Simulation summary

[DFT (r2SCAN)] Mg3Pt2Au (P4/mmm), +1.5% biaxial strain in the (110) plane: lattice strain perpendicular to the (110) planes = -1.459 %
[DFT (r2SCAN)] MgGaAlS2Te2 (P1, triclinic): mh* (harmonic average over directions) = 1.146 m_0, max. Γ phonon freq. (computed cell) = 420.4 cm⁻¹
[hybrid DFT (HSE06)] Y2Cu2In (Immm): softest optical mode frequency at q = 0 (negative if unstable) = 99.09 cm⁻¹
[DFT-PBEsol] Pt2CdCu (P4/mmm): C13 = 176.8 GPa, C33 = 227.4 GPa, C44 = 85.52 GPa, Drude plasma energy ħω_p averaged over directions = 6.644 eV, in-plane Drude plasma frequency = 6.784 eV, unscreened plasma frequency along c = 6.356 eV
[r2SCAN+rVV10] Na3HF2 (P-3m1): calculated smallest direct gap = 5.956 eV
[hybrid DFT (HSE06)] Cd3Mg2STe4 (R3m): formation energy per atom = -0.8 eV per atom
[DFT-PBEsol] CdInGaSe2Te2 (C2), -2.4% uniaxial strain along [001] (remark: doubtful): static relative permittivity = 12
[DFT-PBEsol] hafnium magnesium nitride Hf2MgN (Cmcm, orthorhombic): bulk elastic modulus = 114 GPa
[DFT (r2SCAN)] Hg2ZnSeTe2 (Imm2, orthorhombic), [100] axis strained uniaxially by -1.2%: strain energy = 0.666 meV/atom, axial stress under uniaxial loading (tensile positive) = -0.576 GPa
[DFT (r2SCAN)] KHI2 (I4/mcm, tetragonal): volume per atom = 35 Å^3/atom
[PET-OMAD-S+D3(BJ) (machine-learned potential)] Ga3P2As (C222, orthorhombic): volume per atom = 20 Å^3/atom
[PET-OMAD-S (machine-learned potential)] Ta2O5 (Cmmm), at 1.5 GPa: bulk elastic modulus = 228 GPa
[rev-vdW-DF2] ordered In0.5Ga0.5As0.25Sb0.75 (Pmm2, orthorhombic), (100)-plane biaxial strain: +1%: volume per atom = 32 Å^3/atom
[PBEsol+D3(BJ)] CsBeBr2Cl (Cmc21) (remark: doubtful: it includes the strain energy of another functional's geometry): formation energy per atom = -1.7 eV per atom
[hybrid DFT (HSE06)] iron nickel magnesium nitride FeNi2MgN (P4/mmm, tetragonal): volume per atom = 11 Å^3/atom
[DFT-PBEsol] cesium calcium iridium hydride CsCaIrH6 (F-43m, cubic): formation energy per atom = -0.4 eV per atom
[DFT (LDA)] Co-Ni-Mn compound Co3NiMn4 (Im-3m, cubic): magnetization M = 2.0 μB per atom
[vdW-DF2] TaRh2Zn (P4/mmm): calculated band gap Eg = 0.0 eV
[hybrid DFT (HSE06)] ordered MoTa0.5Nb0.5C2 (Pmm2, orthorhombic): volume per atom = 11 Å^3/atom
[r2SCAN+rVV10] hafnium manganese iron phosphide HfMnFeP2 (F222, orthorhombic): DOS near EF (about ±0.4 eV) = 0.484 states/eV per atom
[GW (G₀W₀@r2SCAN)] YCuOS (R-3m, rhombohedral): calculated smallest direct gap = 2.502 eV
[DFT-PBEsol] potassium magnesium lead telluride K2MgPbTe4 (I-42m, tetragonal): formation energy per atom = -0.6 eV per atom
[DFT-PBEsol] ZrSc3Mo6Cr2 (R3m): formation energy per atom = 0.0 eV per atom
[DFT (r2SCAN)] Rb2CuAgZn2Se4 (C2/m, monoclinic) (remark: without LO-TO splitting): top zone-centre optical mode = 311 cm⁻¹